Calculated properties

Crystal	Symmetry	Case	Functional	Remark	Result
tetragonal Ga₄Pd₃PtSr₂	P-4m2, no. 115	Si atom occupying a Ga lattice site (Si_Ga) (site 1 of 3), 1/16 substitution	r2SCAN+SOC	doubtful: it includes the strain energy of another functional's geometry	substitution energy 0.1 eV
MgCd3Sn2O8	Imm2	-	HISS	-	calculated widest gap near the Fermi level 3.250 eV; calculated gap between filled and empty levels 3.250 eV
rhombohedral Ni₅PtFe₂	R3m, no. 160	-	r²SCAN	-	lattice constant a 2.567 Å; lattice constant c 49.31 Å
cubic CuSbSe	P2₁3, no. 198	-	LDA	-	density of states within about 0.4 eV of the Fermi level 0.472 states/eV per atom
PbC2N2S2	C2/c	neutral N-on-C antisite, 28-atom cell	LDA	-	net spin moment of the cell 1 μB; largest spin moment on one atom 0.480 μB
monoclinic ordered Mo₂As₂.₅P₀.₅	Cm, no. 8	-	LDA	doubtful: it includes the strain energy of another functional's geometry	formation energy -0.3 eV/atom
monoclinic V₂Ti₃ZrSi₆	Pm, no. 6	-	r2SCAN+SOC	-	density of states within about 0.4 eV of the Fermi level 0.610 states/eV per atom
tetragonal Pd₇ScSr₂P₃	I-4m2, no. 119	neutral P vacancy (V_P) (4-fold site), supercell size: 26 atoms, reference: pure elements	r2SCAN+SOC	doubtful: it includes the strain energy of another functional's geometry	formation energy 3.0 eV
tetragonal In₂TeS₄	I4/m, no. 87	(100) facet, t_film = 10.9 Å	HISS+SOC	-	calculated smallest direct gap 2.882 eV
trigonal Ga₅InSb₆	P3m1, no. 156	neutral Ga vacancy (V_Ga) (site 5 of 5), periodic cell with 36 atoms	r²SCAN	doubtful: the moment doesn't fit the electron count, so bands are partly filled on this k-mesh	net spin moment of the cell 0.586 μB; largest spin moment on one atom 0.074 μB
monoclinic Al₅Cu₃Ir₂	C2/m, no. 12	-	r²SCAN	-	lattice constant a 11.89 Å; lattice constant b 4.105 Å; lattice constant c 7.026 Å
LaCoNiAs2	Cmme	-	LDA	-	density of states within about 0.4 eV of the Fermi level 0.631 states/eV per atom
Li10CuAgO8	C2/m	-	N12-SX	-	median energy of the optical transitions 6.552 eV
MnRh3Ga2	P-3m1	-	AM05	-	density of states within about 0.4 eV of the Fermi level 0.385 states/eV per atom; spin polarisation near the Fermi level 38.36 %; largest spin moment on one atom 3.674 μB
RaTe	-	(110)-oriented slab, thickness t ≈ 13 Å	r²SCAN	-	electron affinity 2.2 eV
cubic Sn₄Pt₃IrMn₄	P-43m, no. 215	-	r²SCAN	-	density of states within about 0.4 eV of the Fermi level 0.565 states/eV per atom; spin polarisation near the Fermi level -21.34 %; shear modulus (Hill average) 30.41 GPa; Young's modulus (Hill average) 83.89 GPa; largest spin moment on one atom 4.134 μB; energy of mixing from MnPtSn and MnIrSn in the F-43m structure 1.019 meV/atom